formula  space group  functional  result
PdAs  No. 194  r2SCAN  net magnetization 0.0 μB per atom
Na2LuZn3Ge3  P3m1  r2SCAN  cell volume per atom 20 Å3/atom